Calculated properties

Sr2Fe2O5 (space group Pnma) by r2SCAN+U => largest atomic magnetic moment 3.90 Bohr magnetons, μ_0M_s 0.00 T, FM stabilisation energy against the most favourable competing order -239 meV per magnetic atom; vs lab value: ordered moment = 4.5 μB (for Fe, 77 K)